compound  space group  system  functional  remark  result
potassium lanthanum cesium iodide (KLaCs$_{2}$I$_{6}$)  R3  on the lattice of KLaTl2I6  DFT-r2SCAN  -  avg. NN distance r$_{NN}$ 3.267 angstrom; ⟨d$_{NN}$⟩ (Cs site, 6-fold coordination) 3.902 angstrom
magnesium hafnium indium nitride (MgHf$_{4}$InN$_{2}$)  P$\bar{6}$m2  on the lattice of MgTi4InN2  DFT-r2SCAN  -  avg. NN distance r$_{NN}$ 2.349 angstrom; ⟨d$_{NN}$⟩ (Hf site, 3-fold coordination) 2.161 angstrom
YAl$_{2}$CNO  R$\bar{3}$m  on the lattice of ScAl2CNO  DFT-r2SCAN  -  avg. NN distance r$_{NN}$ 1.942 angstrom; ⟨d$_{NN}$⟩ (Y site, 6-fold coordination) 2.313 angstrom
Cd$_{4}$MgZnSe$_{5}$Te  Cm  -3% biaxial strain in the (001) plane, other dimensions held  DFT-HSE06  -  avg. NN distance r$_{NN}$ 2.541 angstrom; min. Se–1NN distance 2.449 angstrom; d$_{max}$ from Se to its first coordination shell 2.640 angstrom
InGaZnO$_{4}$ (IGZO)  R3m  -4.5% uniaxial strain along [11-20], other dimensions held  DFT-r2SCAN  -  avg. NN distance r$_{NN}$ 1.951 angstrom; min. O–1NN distance 1.866 angstrom; d$_{max}$ from O to its first coordination shell 2.177 angstrom
hafnium palladium silicide (HfPd$_{2}$Si)  P6$_{3}$/mmc  on the lattice of HfPd2Al  DFT-r2SCAN  -  avg. NN distance r$_{NN}$ 2.635 angstrom; ⟨d$_{NN}$⟩ (Si site, 6-fold coordination) 2.567 angstrom
Y3Fe2Cd  P4/mmm  on the lattice of Y3Fe2Zn  DFT-PBEsol  -  avg. NN distance r$_{NN}$ 2.905 angstrom; ⟨d$_{NN}$⟩ (Cd site, 14-fold coordination) 3.269 angstrom
HfNb2Au9  P-3m1  -  DFT-r2SCAN  doubtful: two programs disagree under PBEsol  avg. NN distance r$_{NN}$ 2.924 angstrom; c 7.173 angstrom
Ba$_{2}$Zn$_{2}$AsSbF$_{2}$  P4mm  -1.5% uniaxial strain along [100], other dimensions held  DFT-r2SCAN  -  avg. NN distance r$_{NN}$ 2.626 angstrom; min. F–1NN distance 2.619 angstrom; d$_{max}$ from F to its first coordination shell 2.651 angstrom
MgZn3S3Se  R3m  on the lattice of CdZn3S3Se  DFT-r2SCAN  -  avg. NN distance r$_{NN}$ 2.395 angstrom; ⟨d$_{NN}$⟩ (Mg site, 4-fold coordination) 2.477 angstrom
In2GaAlSe4  C2  +4.5% biaxial strain in the (001) plane, other dimensions held  DFT-r2SCAN  -  avg. NN distance r$_{NN}$ 2.643 angstrom; min. Ga–1NN distance 2.452 angstrom; d$_{max}$ from Ga to its first coordination shell 2.454 angstrom
zinc-blende ZnSe  F-43m  +3% uniaxial strain along [001], other dimensions held  DFT-r2SCAN  -  avg. NN distance r$_{NN}$ 2.478 angstrom; min. Zn–1NN distance 2.478 angstrom; d$_{max}$ from Zn to its first coordination shell 2.478 angstrom